First-principles data

According to harmonic transition-state theory on RPBE//rev-vdW-DF2, the elementary step CH3OH* → CH3O* + H* on CO-covered Ir(111) with 7.8 preadsorbed CO per nm² (surface cell area 1.03 nm²) (remark: the layer rearranges into a higher form than its reference, and a lower one may exist; the reactant is unbound in this method, so this means little) has a log10 of the forward rate constant in s⁻¹ (200 °C) of 5.1, a log10 of the forward rate constant in s⁻¹ (300 °C) of 6.4 and a log10 of the forward rate constant in s⁻¹ (400 °C) of 7.4.
At the HISS level, Cd on Ga's site next to Zn on Ga's site in wurtzite GaN (P63mc) (net spin 1 μB at charge -1 and 0 μB at charge -2, in a metastable form at charge -2) (remark: the pair isn't bound at some charges; such values missed their lab check) shows a relaxation energy (charge -1, from the geometry of charge -2) of 0.51 eV, a Huang Rhys factor (charge -1, from the geometry of charge -2) of 12, an effective phonon energy (charge -1, along the -1/-2 configuration coordinate) of 34 meV, a relaxation energy (charge -2, from the geometry of charge -1) of 0.60 eV, a Huang Rhys factor (charge -2, from the geometry of charge -1) of 13 and an effective phonon energy (charge -2, along the -1/-2 configuration coordinate) of 39 meV.
At the HSE level, Hf0.25Zr0.75O2:Si (Pca2₁, Si on 6.25% of cation sites) (stress-free, Zr23Hf7Si2O64 SQS supercell, one configuration) (remark: the polar phase is strongly distorted; a more distorted form of the stress-free polar phase is lower) shows a mean static permittivity (at fixed strain) of 27.8, a static permittivity along the long axis a (at fixed strain) of 19.9, a static permittivity along b (at fixed strain) of 30.1 and a static permittivity along the polar axis c (at fixed strain) of 33.2.
According to GGA-PBEsol, an isolated Ir adatom at the B-type step (triangular microfacet) on Mg(0001) (remark: the same calculation in r2SCAN+rVV10 missed its lab check on barriers; the search for paths was incomplete; the adatom is metastable, as it's lower once it enters or rearranges the surface; it may sink or react before it hops) has a hopping barrier on the upper terrace of 0.146 eV and a hopping barrier along the step's foot of 0.221 eV.
According to r2SCAN+rVV10, the band of the O-H stretch of weakly hydrogen-bonded OH bonded to two Hf (the higher in wavenumber of 2 such; one mode per cell) at the reacting site before the step O-HfCl3* + H2O → O-HfCl2(OH)* + HCl (earlier: HfCl4 binds at O-H and loses Cl as HCl) on OH-terminated amorphous HfO2 (6.7 OH nm⁻²) (cell area 1.2 nm²) (remark: not checked against measurements; one small patch, and a learned potential made the glass) has an infrared intensity (per cell, field normal to the surface) of 2.1 km/mol.
At the G0W0@ωB97X-D3(BJ)//ωB97X-D3(BJ) level, gaseous ZnMe(NHMe) (name: methyl(methylamido)zinc) shows a binding energy of occupied level 1 (counted from the highest, with levels of like energy grouped) of 8.3 eV.
At the PBE0-D3(BJ)//ωB97X-D3(BJ) level, TaBr5 + HN(CH3)2 → Ta(N(CH3)2)Br4 + HBr (protonolysis, gas phase) (remark: the same calculation in ωB97M-V missed its lab check on activation energies; part of the path wasn't followed, so the barrier may be higher) shows an activation enthalpy at 298 K (from separated reactants, singlet path) of 26.8 kJ/mol.
According to ωB97M-V/SMD//B3LYP-D4, the first intermediate in the aqueous cleavage of the Si-O bond of Si(OH)3-OB(OH)2 (a cluster model of borosilicate glass) by HF with HCl (3 further explicit waters, etchant at 1 mol/L, its parts already together, associative path; at this point: adduct) has a Si-O Wiberg bond order (bond to the leaving group) of 0.55, an intrinsic atomic orbital charge on the central Si of 1.94 e, an intrinsic atomic orbital charge on the leaving O of -0.89 e and a Si-F Wiberg bond order (new bond) of 0.50.
According to GGA-PBEsol, H diffusion along the coincidence interface of Rh(111) with bcc Ta(110) (matched at 6:5 surface cells, rotated by 19.5°, Ta strained by -0.4% and -2.4%) (remark: the same calculation in r2SCAN missed its lab check; an idealized interface; metastable, as the host can rebuild around the defect; the defect probably lies lower away from the interface) has a segregation energy from its most stable site in bulk Rh (negative if bound) of -0.12 eV.
At the r2SCAN+rVV10 with HSE06 band edges level, tungsten at an interstitial site (W_i) in α-MoTe2 (chemical potentials referenced to the elemental phases) (remark: a lower state may be missing; not checked against measurements) shows a formation energy with Fermi level in mid gap of 3.21 eV and a most stable charge with Fermi level in mid gap of 1 e.
According to HISS, P on Si's site near the interface of Si4O5N2 on Si(001) (1.0 Å into the Si from interface 1) (remark: one site in one model; one charge is only metastable; the same calculation in HSE06 missed its lab check) has a transition level above valence band of Si (+1/0) of 1.48 eV and a transition level above valence band of Si (+1/-1) of 1.44 eV.
According to G0W0@ωB97X-D3(BJ)//ωB97X-D3(BJ), gaseous AlCl(NH2)2 (name: diamidochloroaluminium) (remark: not checked against measurements) has a binding energy of occupied level 2 (counted from the highest, with levels of like energy grouped) of 10.6 eV, a binding energy of occupied level 3 (counted from the highest, with levels of like energy grouped) of 11.8 eV, a binding energy of occupied level 4 (counted from the highest, with levels of like energy grouped) of 12.1 eV, a binding energy of occupied level 5 (counted from the highest, with levels of like energy grouped) of 13.2 eV, a binding energy of occupied level 6 (counted from the highest, with levels of like energy grouped) of 14.0 eV and a binding energy of occupied level 7 (counted from the highest, with levels of like energy grouped) of 15.8 eV.